Simulation summary

GdCs₃I₂Cl₄ (space group C2/c, No. 15); PBE; max. atomic moment 6.87 μB; saturation magnetization 0.17 T; E(lowest non-FM order) − E(FM) 0.0 meV per magnetic atom